Calculated properties

* H loss from Ru(C₆H₆)(chd)* to give Ru(cyclo[CCHCHCHCHCH])(chd)*, with H left adsorbed, on Ru(101̄5) already covered by 5.9 adsorbed CO per nm², 1.69 nm² cell, chd: 1,3-cyclohexadiene: harmonic transition-state theory on optB88-vdW//rev-vdW-DF2 (remark: the same calculation in rev-vdW-DF2 missed its lab check on clean surfaces' barriers; any barrier to entering the layer is left out; may be too fast, as any rise to the separated fragments isn't counted) log10 of the unblocked reaction probability per gas-surface encounter at 300 °C (no blocking by the layer) 0.0
* splitting of surface-bound HI into hydrogen and iodine adatoms on the (110) face of molybdenum already carrying 1.8 CH₂CHCHCH₂ per square nanometer, 1.12 nm² cell: harmonic transition-state theory on RPBE//rev-vdW-DF2 (remark: the layer has a lower arrangement that the search missed; any barrier to entering the layer is left out; the saddle is mainly another motion than the bond's breaking) log10 of the unblocked reaction probability per gas-surface encounter at 300 °C (no blocking by the layer) -2.2